First-principles data

At the r²SCAN level, HfNiOs2 (space group P4/mmm) shows an enthalpy of formation of -0.20 eV/atom.
At the r2SCANh level, K2CuTaSe4 (space group Fddd) shows an enthalpy of formation of -1.14 eV/atom.
At the r2SCAN+rVV10 level, Na12O5Cl2 (space group I4/mmm) shows an enthalpy of formation of -1.43 eV/atom.
According to r²SCAN, Y3NiZn3Si2 (space group P-62m) has an enthalpy of formation of -0.64 eV/atom.